| crystal | symmetry | case | functional | vacuum work function [eV] | experimental value |
|---|---|---|---|---|---|
| Sc2Pt2Ga | Immm | (100) surface, 4.2 Å film | HISS+SOC | 3.96 | - |
| ReTe$_2$ (rhenium ditelluride) | Pa$\bar{3}$, cubic | (001) face, 9.8 Å thin film | vdW-DF2 | 4.65 | - |
| V$_3$Si$_2$ | P4/mbm, tetragonal | (100) face, 12.6 Å thin film | DFT-LDA | 4.41 | - |
| Ga (elemental gallium) | Cmcm, orthorhombic | (010) face, 12.0 Å thin film | LDA+SOC | 4.54 | Ga (Cmce): work function = 4.32 eV (polycrystal, photoelectric effect) |